Calculated properties

Task: estimate the vdW-DF-C09 result for a substitutional Zn impurity at the Co site (6-fold site) in Co2Al5 (P6_3/mmc) (1 in 8).
Answer: DOS near E_F (about ±0.4 eV) 0.327 states/eV per atom

Q: What does PET-OMAD-S (machine-learned potential) give for Hf2Nb2CN2 (Imm2)?
A: The bulk modulus K is 229 GPa.

Task: estimate the DFT-r2SCAN result for a neutral In vacancy (site 1 of 2) in Pd3InAs (P1) (30-atom cell, from the pure elements).
Answer: formation enthalpy 1.88 eV

Q: What does PET-MAD-S 1.6 (machine-learned potential) give for La2Sc2Bi2P (I4/mmm)?
A: The Voigt–Reuss–Hill shear modulus is 27.42 GPa, the modulus of elasticity (Hill average) is 71.29 GPa, the C11 is 134.1 GPa, the C12 is 27.53 GPa, the C13 is 19.84 GPa and the C33 is 132.2 GPa.

Q: What does DFT-r2SCAN give for Pb4Se3 (C2/m)?
A: The volume is 30.0 A^3/atom.

Q: What does HSE06+D3(BJ) give for a neutral Cl-on-N antisite in VNCl4 (P-1) (36-atom cell)?
A: The calculated maximum bandgap in the neighbourhood of the Fermi energy is 2.527 eV, the calculated occupied-unoccupied gap is 2.527 eV, the total magnetic moment per cell is 2 μ_B and the highest spin magnetic moment among all atomic sites is 1.882 μ_B.

Q: What does DFT (LDA) give for the (100) surface of ZrCo2P2 (I4/mmm) (5.5 Å film) (remark: doubtful: it includes the strain energy of another functional's geometry)?
A: The surface energy per unit area is 2.48 J m⁻².

Q: What does MACE-MPA-0 (machine-learned potential) give for a neutral Ti-on-Ge antisite (next to 5 Ge, 2 Mo and 3 Ti) in TiMo2Ge6 (C222) (36-atom cell, from the pure elements)?
A: The formation enthalpy is -0.18 eV.

Task: estimate the DFT-r2SCAN result for Au substituting for Cu (site 4 of 5) in CoCu7 (P2/m) (1 in 28).
Answer: DOS near E_F (about ±0.4 eV) 0.396 states/eV per atom, spin polarization P close to the Fermi level -29.04 %, total magnetic moment per cell 7.1 μ_B and highest spin magnetic moment among all atomic sites 1.857 μ_B

Q: What does DFT-r2SCAN give for a (001)-oriented surface of Ba2Ag2S2Se (C2/m) (11.9 Å film)?
A: The conduction band minimum below the vacuum level is 2.83 eV.

Q: What does mBEEF give for a (010)-oriented surface of ordered In0.25Al0.75As0.75Sb0.25 (Cm) (8.3 Å film)?
A: The conduction band minimum below the vacuum level is 4.14 eV.

Q: What does DFT-r2SCAN give for a neutral Pd vacancy (site 3 of 3) in Sr2Pd4P3Sb (P-4m2) (30-atom cell, from the pure elements)?
A: The formation enthalpy is 0.79 eV.

Task: estimate the vdW-DF-cx result for CaMgLa2 (P4mm).
Answer: calculated energy gap 0.00 eV

Q: What does DFT-r2SCAN give for a (101)-oriented surface of VSn2 (I4/mcm) (8.3 Å film)?
A: The surface energy per unit area is 0.92 J m⁻².

Q: What does DFT-r2SCAN give for a substitutional Bi impurity at the Se site (site 1 of 6) in TaMo3Se6Te2 (P3m1) (1 in 18)?
A: The DOS near E_F (about ±0.4 eV) is 0.339 states/eV per atom, the spin polarization P close to the Fermi level is -1.98 %, the total magnetic moment per cell is 2.174 μ_B and the highest spin magnetic moment among all atomic sites is 0.369 μ_B.

Q: What does DFT-HSE06 give for Sc2Au2Zn3 (C2/m) (remark: doubtful: it includes the strain energy of another functional's geometry)?
A: The enthalpy of formation is -0.55 eV atom⁻¹.

Q: What does DFT-r2SCAN give for a neutral N vacancy (next to 4 In and 2 Sc) in Sc2In3GaN6 (C2/m) (36-atom cell)?
A: The average outward relaxation of the first-neighbor shell around the defect is 0.008 Å and the largest host-atom relaxation distance is 0.110 Å.

Q: What does HISS give for the (10-10) surface of W6Ag (R-3) (6.9 Å film)?
A: The workfunction is 4.80 eV.

Task: estimate the DFT-r2SCAN result for the neutral N self-interstitial in ZrWN2 (P-6m2) (32-atom cell, from the pure elements).
Answer: formation enthalpy -1.60 eV

Q: What does MS0 give for a substitutional Ge impurity at the Al site (site 1 of 2) in ordered Ga0.2Al0.8As0.6Sb0.4 (I-4m2) (1 in 20) (remark: doubtful: it includes the strain energy of another functional's geometry)?
A: The ΔE_sub is 1.69 eV.

Task: estimate the MACE-MPA-0 (machine-learned potential) result for Li4GeO4 (Cmcm).
Answer: enthalpy of formation -2.11 eV atom⁻¹

Task: estimate the DFT-PBEsol result for TiW2Al9 (Fmmm).
Answer: volume 15.0 A^3/atom

Task: estimate the r2SCAN+rVV10 result for a substitutional Au impurity at the Mg site in ordered Mg0.25Zn0.75S0.25Se0.75 (Cm) (1 in 4) (remark: doubtful).
Answer: total magnetic moment per cell 0.336 μ_B and highest spin magnetic moment among all atomic sites 0.085 μ_B

In experiments on the (110) surface of InP (F-43m), the ionisation energy is 5.68 eV (single crystal, (110) face, photoelectric threshold).
Q: What does mBEEF give for a (110)-oriented surface of zincblende InP (6.2 Å film)?
A: The ionization energy is 5.64 eV.

Q: What does DFT-r2SCAN give for a neutral Hg-on-Cd antisite (site 4 of 4) in ordered Mg0.125Cd0.5Hg0.375S (P3m1) (48-atom cell)?
A: The average outward relaxation of the first-neighbor shell around the defect is 0.021 Å and the largest host-atom relaxation distance is 0.029 Å.

Q: What does TM give for the neutral Ga self-interstitial in ordered SrAu2Ga1.5Al0.5 (P-4m2) (30-atom cell, from the pure elements) (remark: doubtful: it includes the strain energy of another functional's geometry)?
A: The formation enthalpy is 1.14 eV.

Q: What does vdW-DF-cx give for the (110) surface of Sc5PtAu4 (P4/mmm) (4.7 Å film) (remark: doubtful)?
A: The DOS near E_F (about ±0.2 eV) is 0.949 states/eV per atom.

Task: estimate the DFT-r2SCAN result for a (010)-oriented surface of HfPdSb (Pnma) (4.4 Å film).
Answer: workfunction 4.20 eV

Task: estimate the DFT-HSE06 result for Zr2Ti2CrN5 (I4mm) (remark: not the ground state).
Answer: DOS near E_F (about ±0.2 eV) 0.295 states/eV per atom, spin polarization P close to the Fermi level -4.41 % and highest spin magnetic moment among all atomic sites 2.786 μ_B

Q: What does DFT-HSE06 give for a substitutional Bi impurity at the Se site (site 1 of 2) in Cu2HgSnSSe3 (Cm) (1 in 12)?
A: The calculated occupied-unoccupied gap is 0.000 eV.

Task: estimate the SCAN+rVV10 result for a nanosheet of Mg2SeI2 (P-3m1) (3 layers).
Answer: energy of cleavage 0.19 J m⁻²

Q: What does DFT-HSE06 give for the (010) surface of K2AuAgO4 (Amm2) (10.7 Å film)?
A: The calculated minimum vertical band gap is 2.244 eV.